In$_5$AlAs$_6$ (indium aluminum arsenide) [Pmm2, #25] was studied in DFT (PBEsol), where its minimum optical phonon frequency ω$_{min}$ at the Γ point (imaginary modes negative) equals 39.44 cm-1, its directionally averaged lattice thermal conductivity κ$_L$ at room temperature equals 12.73 W/(m K) and its isotropic average of the lattice thermal conductivity tensor at room temperature in the absence of isotopic disorder equals 12.75 W/(m K).
CdGeIn$_4$O$_8$ [R3m, #160] was studied in DFT (PBEsol), where its minimum optical phonon frequency ω$_{min}$ at the Γ point (imaginary modes negative) equals 81.02 cm-1.
trigonal Se [P3121] (-2.25% biaxial strain in the (10-10) plane) was studied in PET-OMat-S+D3(BJ) (machine-learned potential), where its minimum optical phonon frequency ω$_{min}$ at the Γ point (imaginary modes negative) equals 118.8 cm-1.
Within DFT (r2SCAN), Bi2GeO5 [Cmc21] (+3% biaxial strain in the (001) plane, other dimensions held) is found to have a minimum optical phonon frequency ω$_{min}$ at the Γ point (imaginary modes negative) of 38.14 cm-1, an orientationally averaged electronic relative permittivity ε$_r$,∞ of 4.690 and a direction-averaged n(0) of 2.166.